Computed values

tetragonal In<sub>7</sub>MgSr<sub>2</sub> (space group P-4m2)
functional: DFT (r2SCAN)
width of hyperbolic range: 0.08 eV
mean interband ε2 from 800 to 2500 nm: 25